Computed values

1. ordered Hf0.5Zr0.5O2 in Pc, #7, substitutional Ga on the Hf site (GaHf), polar orthorhombic phase, Hf and Zr in alternate (001) planes, charge 0, spin 1/2, about C1 symmetry, nucleus: Zr with 7 O at 2.01 to 2.36 Å, 2.36 Å from the atom with the most spin: PBEsol on HSE06 geometries (remark: a lower, rearranged state exists; the isotropic part lacks core polarization) ⁹¹Zr anisotropic hyperfine coupling constant b (A∥ = a + 2b) 0.33 MHz
2. monoclinic ZrO2 in P21/c, interstitial H, charge 0, spin 1/2, about C1 symmetry, nucleus: Zr with 7 O at 2.08 to 2.26 Å, 3.24 Å from the atom with the most spin: DD-PBE0 on HSE06 geometries (remark: hardly checked against measurements for such a metal; this charge is never the stable one; the orbital term is left out, and may be large; the isotropic part lacks core polarization) ⁹¹Zr anisotropic hyperfine coupling constant b (A∥ = a + 2b) -5.95 MHz